OH-terminated amorphous Al₂O₃ (7.2 OH nm⁻²), reaction O-[C3H9Si]* + AlMe2(OiPr) → O-AlMe(OiPr)* + [C3H9Si]Me (AlMe2(OiPr) = isopropoxodimethylaluminium) at a full inhibitor layer of (dimethylamino)trimethylsilane (bound by SiMe3(NMe2) + H* → SiC3H9* + C2H7N; 2.7 per nm²), supercell area of 1.11 nm² by r²SCAN+rVV10 (remark: one patch of a glass that a learned potential made; the slab has a lower form) -> transition-state Si–C distance (reacting atoms) 2.11 Å, transition-state Al–O distance (reacting atoms) 1.75 Å, transition-state Si–O distance (reacting atoms) 1.95 Å, transition-state Al–C distance (reacting atoms) 2.15 Å